Computed values

A surface Ge atom (bonded to H and 3 Si; 0.4 Å below the adsorbate-free surface's top heavy atom) beside reacted HCl (split into Cl (on Si) and H (on Ge)) on Si0.5Ge0.5(100)-p(2×2) (clean, asymmetric-dimer model) (coverage 0.82 per nm²) was studied in HSE06 ΔSCF on r2SCAN+rVV10 geometries (remark: one random arrangement of the alloy; a 3p hole stands in for the 3d one; other products may be lower), where its Ge 3d5/2 BE (vs. E_vac of the adsorbate-free surface, one-point calibration to experiment) equals 34.22 eV and its Ge 3d5/2 CLS relative to the substrate component equals 0.28 eV. Within PBEsol ΔSCF on r2SCAN+rVV10 geometries, a Ge atom (bonded to 2 H, and to O of the surface) of intact adsorbed GeH2 on SiO2(101) (α-cristobalite, single SiOH: 4.9 nm⁻²) (coverage 0.61 per nm²) (remark: its lab check passed, but had no case like this; a 3p hole stands in for the 3d one; at best metastable, as a reacted form is lower) is found to have a Ge 3d5/2 BE (vs. E_vac of the adsorbate-free surface, one-point calibration to experiment) of 35.76 eV. A surface Ge atom (bonded to 3 Ge, and to Si of the adsorbate; 0.5 Å below the adsorbate-free surface's top heavy atom) beside reacted SiH2I2 (split into H2ISi (on Ge) and I (on Ge)) on bare Ge(100) in the p(2×2) buckled-dimer reconstruction (coverage 0.78 per nm²) was studied in PBEsol ΔSCF on r2SCAN+rVV10 geometries (remark: its lab check passed, but had no case like this; a 3p hole stands in for the 3d one; other products may be lower), where its Ge 3d5/2 BE (vs. E_vac of the adsorbate-free surface, one-point calibration to experiment) equals 33.99 eV and its Ge 3d5/2 CLS relative to the substrate component equals 0.17 eV. Within RPBE ΔSCF on r2SCAN+rVV10 geometries, a Ge atom (bonded to 4 C) of gaseous tetraethylgermane (GeEt4) (isolated molecule) (remark: a 3p hole stands in for the 3d one) is found to have a Ge 3d5/2 CEBE (vs. vacuum, calibrated to one measured line) of 34.92 eV and a XPS chemical shift of Ge 3d5/2 vs. Ge bonded to 4 H in GeH4(g) of -1.93 eV. Within PBEsol ΔSCF on r2SCAN+rVV10 geometries, a surface Ge atom (bonded to 4 O and 2 F; 1.9 Å below the surface's top heavy atom; one of 6 alike) of fluorinated rutile GeO2(110), with 5.6 terminal F and 5.6 bridging F per nm² (remark: its lab check passed, but had no case like this; a 3p hole stands in for the 3d one) is found to have a Ge 3d5/2 CEBE (vs. vacuum, calibrated to one measured line) of 40.14 eV and a Ge 3d5/2 CLS relative to the substrate component of 0.71 eV.